{"formula": "3C-SiC", "sg": "F-43m", "case": "B on Si's site next to C on Si's site, 3C polytype, charge 0, Cs symmetry, local vibrational mode: the 2nd highest of 6, mostly of atoms other than the defect's C and B, in a phonon gap", "xc": "r²SCAN", "fraction of the mode's kinetic energy on a C atom 1.65 Å from the defect's B atom (largest fraction among 3 such atoms)": 0.34, "2nd highest kinetic energy distribution (KED) fraction among the 3 carbon atoms 1.65 Å from the defect's boron": 0.14, "proportion of the vibrational mode's kinetic energy localised on the carbon neighbour with the greater share among the 2 at 1.68 Å from the defect's carbon": 0.05, "KE(defect B)/KE(mode)": 0.05, "kinetic energy distribution (KED) fraction of the mode for C at 1.68 Å from the defect C (lower-share atom of 2)": 0.03, "fraction of the mode's kinetic energy on a C atom 1.65 Å from the defect's B atom (3rd largest fraction among 3 such atoms)": 0.02}
{"formula": "MgZnO2", "sg": "Pmc21", "case": "Bi on Zn's site, an ordered alloy", "xc": "r²SCAN", "Q_Bader(Bi), q = +3 [e]": 2.44, "Q_Bader(Bi), q = +2 [e]": 2.06, "Q_Bader(Bi), q = +1 [e]": 1.82}